Calculated properties

BTeF in Amm2, no. 38
functional: r2SCAN+D3(BJ)
volume per atom: 24 Å3/atom

NbAgCo4 in F-43m, no. 216
functional: r2SCAN
remark: doubtful
volume per atom: 13 Å3/atom

Nb5Cu in Cmmm
functional: MACE-MPA-0 (machine-learned potential)
volume per atom: 17 Å3/atom

WPd2 in Immm, no. 71
functional: TM
volume per atom: 15 Å3/atom